First-principles data

SiO2 (amorphous, surface OH: 4.1 nm⁻²), band of the rock of CH3 bonded to Si (the highest in wavenumber of 3 such; 2 modes per cell) at the reacting site after the step O-H* + SiMe3(NMe2) → O-SiMe2(NMe2)* + CH4, 1.5 nm² supercell; DFT-PBEsol (remark: not checked against measurements; one small patch, and a learned potential made the glass; the product may have lower forms); IR intensity per cell from the dynamic dipole normal to the surface 32 km/mol
(0001) surface of β-Si3N4 bearing 6.0 NH2 and 6.0 NH per square nanometer, band of the symmetric N-H stretch of weakly hydrogen-bonded NH2 bonded to Si (3 modes per cell) at the reacting site before the step N-H* + Si(nPr)Cl3 → N-Si(nPr)Cl2* + HCl, 1.5 nm² supercell; DFT-PBEsol (remark: not checked against measurements; rough, from few k-points); infrared band strength per cell, summed over the two in-plane axes 730 km/mol
AlN(10-10), with one NH2 on each top Al and one H on each top N, band of the antisymmetric Al-N stretch of NH bonded to three Al (mixed with the skeletal bend at NH bonded to three Al; one mode per cell) at the reacting site after the step N-H* + HfCl4 → N-HfCl3* + HCl, 0.9 nm² cell; HSE06-D3(BJ) (remark: not checked against measurements; the product may have lower forms; less sure, as it couples to atoms that were held); IR intensity per cell from the dynamic dipole normal to the surface 0.2 km/mol
H-passivated Si(001)-2×1, band of the twist of SiH2 bonded to two Si (2 modes per cell) at the reacting site before the step H* + H* → H2(g) (with one atom from each of two neighbouring top atoms that aren't dimerised (SiH-H and SiH-H); each site atom also has an outer H), 2.4 nm² supercell; r²SCAN+rVV10 (remark: not checked against measurements; this method's intensities are noisy on Si and Ge, and weak ones by twofold or more); IR intensity per cell from the dynamic dipole normal to the surface 0.2 km/mol